Relaxed structures from a DFT study of Mg on Zr's site next to a vacancy of O in ZrO2 (P21/c); on the O site with 3 Zr at a mean 2.09 Å

They can include metastable forms, forms that only their symmetry keeps from distorting, and reference structures, such as a clean host or a free molecule. Many lattices were held, and may come from another functional. Learned potentials proposed many of the starting structures, and made any amorphous part.

A supercell with the defect (1 Mg, 95 O and 47 Zr atoms, charge +1, net moment 1 μB), relaxed in HSE06:
143
Lattice="-4.2917 -10.4497 -5.2508 4.2917 -10.4497 5.2508 -11.1685 5.2249 5.2802" pbc="T T T"
Zr -3.392 -10.232 -3.768
O -4.955 -9.114 -2.761
O -4.507 -11.784 -2.492
O -4.485 -6.579 -2.51
O -7.737 -9.507 -1.898
O -2.621 -9.537 -1.856
O -2.59 -4.239 -1.857
O -2.635 -14.807 -1.81
Zr -6.056 -10.657 -1.529
Zr -6.066 -5.483 -1.547
Zr -3.824 -13.281 -1.091
Zr -8.972 -8.06 -1.09
Zr -3.802 -8.056 -1.104
O -2.089 -17.5 -0.893
O -2.115 -12.168 -0.796
O -7.265 -12.127 -0.784
O -12.39 -6.943 -0.773
O -7.267 -6.93 -0.772
O -2.1 -6.908 -0.758
O -0.189 -19.629 -0.123
O -5.383 -14.412 -0.112
O -0.219 -14.394 -0.136
O -10.527 -9.179 -0.102
O -5.349 -9.177 -0.122
O -0.237 -9.18 -0.119
O -5.385 -3.959 -0.139
O -10.527 -3.946 -0.101
O -0.243 -3.941 -0.129
O -4.923 -11.717 0.135
O -10.067 -6.492 0.144
O -4.93 -6.492 0.121
O -3.026 -3.495 0.734
O -3.057 -13.954 0.805
O -8.173 -8.766 0.77
O -2.995 -8.742 0.795
O -13.336 -3.514 0.81
O -8.191 -3.52 0.794
Zr -1.306 -18.125 1.054
Zr -1.359 -12.856 1.09
Zr -6.498 -12.827 1.112
Zr -11.639 -7.615 1.12
Zr -6.492 -7.608 1.112
Zr -1.319 -7.593 1.083
Zr -11.653 -2.385 1.122
Zr -6.513 -2.38 1.121
Zr -1.282 -2.394 1.123
Zr 0.934 -10.358 1.42
Zr 0.913 -15.442 1.512
Zr -9.394 -10.227 1.54
Zr -4.233 -10.219 1.533
Zr -9.402 -5.002 1.549
Zr -4.246 -4.981 1.506
Zr 0.931 -4.991 1.52
Zr -4.257 0.218 1.521
Zr -4.246 -15.441 1.559
O -2.554 -16.629 1.801
O -2.504 -11.315 1.836
O -12.84 -6.118 1.849
O -2.552 -6.115 1.826
O -2.544 -0.925 1.795
O -7.69 -11.352 1.868
O -7.711 -6.157 1.885
O -7.702 -0.896 1.852
O -0.671 -14.357 2.493
O -5.8 -14.312 2.523
O -10.963 -9.115 2.526
O -5.784 -9.094 2.515
O -10.963 -3.88 2.529
O -5.815 -3.87 2.499
O -0.651 -3.86 2.507
O -5.815 1.347 2.527
O -0.211 -11.824 2.723
O -0.267 -9.159 2.652
O -0.263 -6.541 2.746
O -5.354 -17.012 2.76
O -10.502 -11.774 2.77
O -5.341 -11.771 2.768
O -10.514 -6.568 2.768
O -5.356 -6.55 2.758
O -10.52 -1.341 2.782
O -5.364 -1.325 2.755
O -8.611 -14.761 3.434
O -3.465 -14.776 3.409
O -8.599 -9.5 3.414
O -3.424 -9.507 3.411
O -8.631 -4.306 3.435
O -3.478 -4.28 3.381
O -8.643 0.896 3.438
Zr -12.066 -10.668 3.734
Zr -1.762 -10.675 3.74
Zr -12.099 -5.438 3.72
Zr -6.92 -5.433 3.748
Zr -1.823 -5.407 3.716
Zr -12.068 -0.199 3.749
Zr -6.944 -0.218 3.75
Zr -6.92 -15.887 3.751
Zr -6.917 -10.665 3.753
Zr 0.409 -13.312 4.139
Zr -9.833 -13.294 4.165
Zr -4.679 -13.278 4.165
Zr -9.812 -8.059 4.169
Zr -4.686 -8.044 4.162
Zr -9.829 -2.833 4.184
Zr -4.685 -2.808 4.164
Zr -9.832 2.423 4.163
Zr 0.361 -7.888 4.259
O -2.959 -12.152 4.463
O -8.13 -12.128 4.501
O 2.047 -11.873 4.516
O -2.972 -6.914 4.482
O -8.127 -1.729 4.491
O -8.183 -6.832 4.59
O -6.249 -9.16 5.149
O -6.239 -3.942 5.135
O -1.135 -9.16 5.164
O -10.975 -11.706 5.39
O -5.783 -11.714 5.395
O -0.639 -11.717 5.368
O -10.961 -6.502 5.37
O -5.803 -6.483 5.378
O -0.64 -6.496 5.383
O -10.93 -1.263 5.409
O -5.789 -1.267 5.39
O -10.911 3.892 5.427
O 1.289 -8.847 5.879
O -3.896 -3.507 6.031
O -9.063 -8.717 6.069
O -3.928 -8.724 6.062
O -9.056 -3.559 6.133
O -9.057 1.713 6.075
Zr -7.362 -7.556 6.433
Zr -2.25 -7.619 6.395
Zr -7.341 -2.404 6.389
Zr -5.127 -10.218 6.799
Zr -5.115 -4.996 6.802
O -8.569 -11.346 7.134
O -3.382 -6.097 7.102
O -8.544 -0.889 7.099
O -8.601 -6.103 7.342
O -6.692 -9.106 7.779
O -6.638 -3.854 7.767
O -6.127 -6.592 7.979
Mg -7.478 -5.436 9.012
